Task: estimate the GGA-PBEsol result for the zirconium platinum lead silicide Zr2Pt2PbSi [No. 160].
Answer: mh* (harmonic average over directions) 0.453 m₀, GH 62.73 GPa, E_Hill 165.0 GPa, single-crystal elastic constant C11 237.4 GPa and single-crystal elastic constant C12 109.5 GPa

Q: What does DFT-LDA give for CsZnSb [R3m]?
A: The mh* (harmonic average over directions) is 0.092 m₀, the GH is 9.97 GPa, the E_Hill is 26.72 GPa, the single-crystal elastic constant C11 is 71.51 GPa and the single-crystal elastic constant C12 is 24.04 GPa.

Q: What does DFT-LDA give for Ba2ScLiO4 [P4/mmm]?
A: The mh* (harmonic average over directions) is 0.895 m₀, the GH is 27.17 GPa, the E_Hill is 73.86 GPa, the single-crystal elastic constant C11 is 199.3 GPa and the single-crystal elastic constant C12 is 51.03 GPa.

Task: estimate the TM result for BiCdF8Sb [No. 8] (remark: doubtful).
Answer: mh* (harmonic average over directions) 2.231 m₀

Task: estimate the DFT-LDA result for InAl2P2Sb [I-4m2].
Answer: mh* (harmonic average over directions) 0.212 m₀, GH 37.75 GPa, E_Hill 96.06 GPa, single-crystal elastic constant C11 129.1 GPa and single-crystal elastic constant C12 29.36 GPa

Task: estimate the WC result for the barium titanium nitride BaTiN2 [No. 129] (remark: doubtful).
Answer: mh* (harmonic average over directions) 0.714 m₀

Q: What does r²SCAN give for Cd6Se2TeS3 [P1]?
A: The mh* (harmonic average over directions) is 0.303 m₀, the GH is 15.92 GPa, the E_Hill is 43.42 GPa, the Poisson's ratio (Voigt–Reuss–Hill average) is 0.364 and the polycrystalline P-wave velocity is 3.776 km s⁻¹.

Q: What does rev-vdW-DF2 give for Al3AsInSb3 [No. 38] (remark: doubtful: the gap is so narrow that the bands may be inverted)?
A: The mh* (harmonic average over directions) is 0.091 m₀.